[DFT (PBEsol)] HgZnI4, sheet: EA = 4.93 eV
[PW91] WHfO4 [I-4m2], at 5 GPa: N(E) within ~0.2 eV of EF = 0.366 states/eV per atom
[rSCAN] AlScO₃ [P3m1, No. 156] (remark: doubtful: it includes the strain energy of another functional's geometry): E_f = -3.45 eV per atom
[GFN1-xTB (tight binding)] WZr₃S₂Se₆ [P3m1, No. 156] (remark: doubtful: it relaxed to a cell whose proportions differ from the given one's by over 8%): V/N = 22.0 Å³ per atom
[DFT-LDA] Ag2PbSnS5 [P3m1]: N(E) within ~0.2 eV of EF = 0.528 states/eV per atom
[DFT (r2SCAN)] Ga₂AlAs₃ [Imm2, No. 44], -1.5% biaxial strain in the (001) plane: E(ε) − E(0) = 4.069 meV atom⁻¹, mean in-plane stress σ∥ (positive = tensile) = -1.942 GPa
[PET-OMat-S (machine-learned potential)] IrPt [R-3m, No. 166]: V/N = 15.0 Å³ per atom
[DFT (PBE)] ZrSSe [R3m, No. 160], on the lattice of SnSSe (remark: doubtful: differences from other cells or methods may come from unequal k-meshes, smearings or other settings): bulk elastic modulus = 32 GPa